We ran collision-limit rate theory on ωB97M-V//ωB97X-D3(BJ) on the gas-phase protolysis Cu(dmap)2 + HCOOH → Cu(HCOO)(dmap) + Hdmap (Hdmap: 1-dimethylamino-2-propanol, dmap: 1-dimethylamino-2-propoxide) (remark: this method missed its lab check on rates; no saddle was found, and the real rate may be far lower) and found that its upper limit to log10 of the reaction efficiency k/k_coll at 100 °C (high-pressure limit) is -0.1 and its upper limit to log10 of the reaction efficiency k/k_coll at 200 °C (high-pressure limit) is -0.1.